crystal & space group & functional & density-of-states mass of conduction electrons [m_0] & effective density of states in the conduction band at 300 K [per cm³] & energy separation between the two lowest conduction bands [eV] & effective hole mass [m_0] & hole density-of-states effective mass [m_0] & N$_{V}$ (300 K) [per cm³] \\
\hline
Ba$_{8}$Sb$_{4}$OF$_{2}$ & I4/mmm & r²SCAN+rVV10 & 0.92 & 2.2e+19 & 0.26 & 0.43 & 1.0 & 2.5e+19 \\
Sr$_{2}$Bi$_{2}$O$_{2}$Te$_{3}$ & C2/m & r²SCAN+rVV10 & 1.3 & 3.6e+19 & 0.82 & 0.34 & 0.79 & 1.8e+19 \\